According to GGA-PBE, Lu1 Nb1 S4 (I-4m2) (under 3 GPa) has an atomic volume of 22.4 Å3/atom.
At the PET-OMAD-S (machine-learned potential) level, Ru$_2$CuAl (Pmn2$_1$) ((001)-plane biaxial strain: +4.5%) shows an atomic volume of 13.6 Å3/atom.